[PBEsol+D3(BJ)] rhombohedral BiSbSeTe2 in #160, 2D sheet, 2-layer (remark: doubtful): EA = 4.9 eV
[PBE] orthorhombic silicon(IV) oxide (100) in #33, 5.1-Å-thick slab: EA = 2.9 eV; vs experiment: SiO2 (phase not stated): electron affinity 0.9 eV
[PBEsol] hexagonal BrCl3Mg2 (11-20) in #187, 10.8-Å-thick slab: EA = 3.6 eV
[r²SCANh] rutile TiO2 in P42/mnm, (110) surface, 9.7 Å film: EA = 5.7 eV; vs experiment: TiO2 (rutile, P42/mnm): electron affinity 3.9 eV (approximate)
[PBE] cubic magnesium monoxide (001) in #225, 10.4-Å-thick slab: EA = 1.5 eV; vs experiment: MgO (Fm-3m): electron affinity 1 eV
[WC] trigonal AlN2Sc (11-20) in #156, 10.0-Å-thick slab: EA = 1.7 eV
[r2SCAN] trigonal CdTe2Zn (11-20) in #156, 8.8-Å-thick slab: EA = 3.4 eV
[PBEsol] orthorhombic ditantalum pentoxide (010) in #59, 13.0-Å-thick slab: EA = 4.7 eV; vs experiment: Ta2O5 (phase not stated): electron affinity 3.3 eV
[LDA] berndtite (stannic sulfide) in #164, 2D sheet, 3-layer: EA = 5.4 eV; vs experiment: SnS2 (P-3m1): electron affinity 4.2 eV
[HSE06@PBE] CdTe, (110) film, about 14 Å thick, with Se for the outermost Te: EA = 4.1 eV
[r2SCAN] NaLiGa2Te4 in I-4, (100) surface, 13.5 Å film: EA = 3.7 eV
[PBEsol] hexagonal ClTeY (11-20) in #186, 8.5-Å-thick slab: EA = 3.6 eV
[AM05] orthorhombic CuS3Ta (001) in #62, 11.7-Å-thick slab: EA = 5.1 eV
[r2SCAN] cotunnite-type barium dihydride (010), 6.2-Å-thick slab: EA = 0.6 eV
[PBE] LiNbO3-type lithium metatantalate (11-20), 10.4-Å-thick slab: EA = 3.1 eV
[HSE06@PBE] monoclinic Cl4MgZn in #12, 2D sheet, 1 ML: EA = 2.9 eV